Simulation summary

We ran PBEsol on rescaled r²SCAN geometries on the V_Ti–Cl complex in TiN (Fm-3m) (Cl next to 6 N and 4 Ti, including the vacancy's formation, Cl taken from Cl2 gas, removed Ti referred to the pure element) (remark: not checked against measurements) and found that its heat of solution without zero-point correction is 9.18 eV and its ZPE-corrected solution energy (ZPE from r2SCAN) is 9.22 eV.
When the reaction Ru(C2H5)Cp(CO)* → RuCp(CO)* + C2H5* on Ru(10-15) is calculated with rev-vdW-DF2 (remark: this method missed its lab check; the barrier may be far too high, as the path may not begin at the reactant's lowest pose), the activation energy from the adsorbed reactant is 0.66 eV.
We ran LAK ΔSCF on r²SCAN geometries on a Hf atom (bonded to 4 O at 1.94 to 2.08 Å and 1 F at 2.06 Å; bonded to the added F; 3.4 Å into the monoclinic HfO2(010) from the electrode's outer plane) at interstitial F (2.0 Å into the monoclinic HfO2(010) from the electrode's outer plane) in a stack of HfO2 (monoclinic, (010) orientation) between TiN(001) electrode layers (remark: atoms' shifts narrowly missed their lab check; one small model of the interface; the stack has a lower, rebuilt form; includes a wider rearrangement of the stack; atoms move off their sites; without the defect, a final state screened by an electron from the metal, up to 1 eV under the poorly screened one; a final state screened by an electron from the metal, up to 1 eV under the poorly screened one; the frozen core made Hf's shifts 21% too large in test molecules) and found that its ΔEB(Hf 4f) relative to the same atom in the defect-free system is 1.00 eV.
We ran ωB97M-V without VV10//ωB97X-D3(BJ) on gaseous SiCl2(PMe3) (name: dichloro(trimethylphosphine)silicon) (remark: not checked against measurements) and found that its isotropic static electronic polarizability is 18.7 Å³.
When B2 YMg (Pm-3m) (r2SCAN structure) is calculated with r2SCAN, the Sharvin conductance per unit area through the (001) plane is 0.610 ×10¹⁵ S/m², the Sharvin conductance per unit area through the (110) plane is 0.639 ×10¹⁵ S/m² and the Sharvin conductance per unit area through the (111) plane is 0.601 ×10¹⁵ S/m².
We ran r²SCAN-D4/SMD//B3LYP-D4 on the aqueous cleavage of the Si-N bond of Si(NHSiH3)2F-NHSiH3 (a cluster model of silicon nitride) by NH2O⁻ (3 further explicit waters, etchant at 1 mol/L, associative path) (remark: this method missed its lab check) and found that its relative Gibbs energy of the pre-reactive complex (25 °C, separated reactants as zero) is 10.6 kJ/mol, its free energy of intermediate 1 (adduct) at 25 °C with respect to the separated reactants is -23.2 kJ/mol, its Gibbs free energy of the second intermediate (adduct) relative to the separated reactants at 25 °C is 18.6 kJ/mol, its G(TS3, Si-N breaking) − ΣG(isolated reactants) at 25 °C is 33.4 kJ/mol and its Gibbs free energy of the product complex relative to the separated reactants at 25 °C is -52.7 kJ/mol.
When the 1st TS of Ta-O scission in Ta2O5 wet etching (etchant HCl, water solvent, cluster model TaO(OH)2-OTaO(OH)2) (3 further explicit waters, etchant at 1 mol/L, its parts already together, a path on which the metal first binds the new group; at this point: Ta-Cl forms) is calculated with B3LYP-D4/C-PCM, the Ta–O distance to the leaving group is 2.088 Å, the magnitude of the imaginary vibrational frequency is 68 1/cm, the interatomic distance r(Ta-Cl) for the developing bond is 3.596 Å and the bond angle between the attacking and departing groups is 85 °.
When the gas-phase electron-impact dissociative ionization e + Ni(CO)(PH3) → Ni(PH3)⁺ + CO + 2e is calculated with PBE0-D3(BJ)//ωB97X-D3(BJ) (remark: not checked against measurements), the 0 K thermochemical limit for the reaction is 8.23 eV.
When the silicon nitride wet-etch step in which water, aided by H2SO4, cleaves the Si-N bond of the model cluster Si(NHSiH3)3-NH2 in aqueous solution (3 further explicit waters, etchant at 1 mol/L, its parts already together, associative path) is calculated with ωB97M-V/SMD//B3LYP-D4 (remark: this method missed its lab check), the electronic energy of the third intermediate (an adduct) with respect to the isolated reactants is -123.8 kJ/mol, the Eel(TS4, Si–N cleavage) − Eel(separated reactants) is -85.5 kJ/mol and the electronic energy ΔE of the product complex referenced to the free reactants is -144.1 kJ/mol.
When a rocksalt-structured MgO/CaO superlattice with (110) interfaces (1 and 1 cation planes in turn, stress-free, space group P4/mmm) is calculated with r²SCAN+rVV10 (remark: not checked against measurements), the ECoN(Ca) is 6, the maximum displacement d_max of Ca from its ideal site is 0.00 Å and the maximum displacement d_max of O from its ideal site is 0.00 Å.
When vacancy-mediated silicon diffusion on the tungsten sublattice in W (Im-3m) (path: the lowest for long-range travel) is calculated with RPBE, the diffusion energy barrier is 1.81 eV.
When a Ga dangling bond (backed by three N) with added O near the interface of SiO2 on the polar faces of GaN (0.6 Å into the GaN from interface 1, the Ga face, (0001), of GaN against SiO2) is calculated with HSE06 (remark: one site in one model; a metastable level; a lower structure may be missing; the passivant also bonds to other atoms; this method missed its lab check), the thermodynamic charge transition level ε(0/-1) referenced to the GaN valence band maximum is 0.96 eV.
We ran r2SCAN on polar orthorhombic (Pca21) HfO2 with Gd on 6.25% of the cation sites and Nb on 6.25% of the cation sites (stress-free, one quasi-random Hf28Gd2Nb2O64 cell, uniform polarization reversal with the polar and spacer layers swapping roles) (remark: not checked against measurements; another path to the same state is lower) and found that its energy barrier to polarisation reversal, ΔEb is 51.8 meV per formula unit.
We ran PBEsol ΔSCF on r²SCAN+rVV10 geometries on a C atom (in C7H11HfO2; bonded to H, 2 C and Hf; one of 4 alike) of the adsorbed product of the step O-Hf(MeCp)2(OMe)* + H2O → O-Hf(MeCp)(OH)(OMe)* + MeCpH (earlier: Hf(MeCp)2Me(OMe) binds at O-H and loses Me as CH4) on low-cristobalite SiO2 (101) facet terminated by single silanols at 4.9/nm² (coverage 0.61 per nm²) (remark: not checked against measurements; the product may have lower forms) and found that its core-level C 1s binding-energy shift (relative to C bonded to H, 2 C and Hf in gaseous Hf(MeCp)2Me(OMe), 1.42, 1.42 and 2.50 Å from its heavy neighbours) is 0.58 eV.
We ran r²SCAN+rVV10 on the band of the Si-H stretch of SiH bonded to three Si (one mode per cell) at the reacting site before the step Si-H* + HfCl4 → Si-HfCl3* + HCl on Si(100)-(2×1), with one H on each dimer atom (1.2 nm² cell) (remark: not checked against measurements; this method's intensities are noisy on Si and Ge, and weak ones by twofold or more) and found that its surface-normal component of the infrared intensity per cell is 17 km/mol.
When Ge on Al's site in zinc-blende AlAs (F-43m) (with the pure elements as reservoirs) is calculated with HSE06 (remark: not checked against measurements), the energy of defect formation with the Fermi level at the gap centre is 1.42 eV, the energetically most favorable charge state, Fermi level halfway between VBM and CBM is 1 e, the formation energy in the +1 charge state with the Fermi level at the valence band maximum is 0.37 eV and the formation energy in the 0 charge state with the Fermi level at the valence band maximum is 2.22 eV.
We ran r2SCAN on interstitial H in amorphous Ga-Zn oxide (Ga:Zn = 2:1) (168-atom sample no. 7) (remark: a learned potential made the glass; not checked against measurements) and found that its arithmetic mean of the energies at all O sites, relative to the lowest-energy form found, at charge +1 is 0.79 eV and its standard deviation of the O-site energies, all sites, +1 charge state is 0.43 eV.
When W(i) in HfSiO4 (I41/amd) is calculated with DD-RSH-CAM (remark: a lower state may be missing; this method missed its lab check), the max. stable charge state q is 6 e and the lowest value of q among the stable charge states is -4 e.
We ran HSE06 on a single N-for-O substitution in amorphous-phase InGaZnO4 (at an O site originally bonded to Ga at 1.92 Å, Zn at 2.00 Å, Ga at 2.11 Å, In at 2.25 Å, Fermi level at the conduction band minimum, against ½N2 and ½O2) (remark: a learned potential made the glass; not checked against measurements, and a related check on crystals missed; one site in one model) and found that its formation energy at charge +1 is 5.76 eV and its formation energy at charge -1 is 3.73 eV.
When a slab model of the orthorhombic Pbcn Hf0.5Zr0.5O2 (100) surface (free-standing, 4 cation layers) (indexed on a 4.9 × 5.7 × 5.2 Å cell, Hf and Zr in alternate planes, bare) is calculated with HSE06 on r²SCAN+rVV10 geometries (remark: not checked against measurements; the k-mesh can miss a band edge), the mean electron affinity χ of the two faces, referenced to the bulk conduction band minimum is 2.43 eV.
We ran RPBE on the Σ59 (7-13)[11-2] symmetric tilt grain boundary in CsCl-type RhAl (remark: not checked against measurements) and found that its W_sep is 2.56 J/m².
We ran LAK on Pt2Al (Pmma) (r2SCAN structure, axes b < c < a) and found that its Fermi velocity averaged over the Fermi surface is 3.80 ×10⁵ m/s.
We ran PBEsol on Er-doped wurtzite GaN with Er on 41.7% of cation sites (stress-free, one quasi-random Ga28Er20N48 cell, uniform polarization reversal through the layered hexagonal structure) (remark: the same calculation in r2SCAN+rVV10 missed its lab check; real films switch at far lower fields) and found that its theoretical intrinsic coercivity from the steepest slope of the polarization-reversal path, forward is 15.9 MV/cm and its theoretical intrinsic coercivity from the steepest slope of the polarization-reversal path, backward is 18.1 MV/cm.
When hydroxylated wurtzite ZnO(10-10), with 3.0 terminal OH, 3.0 bridging OH and 3.0 H2O per nm² is calculated with PBEsol ΔSCF on r²SCAN+rVV10 geometries, the BE(O 1s) relative to E_vac for interior atoms ~6 Å beneath the surface (single-line experimental calibration) is 535.05 eV.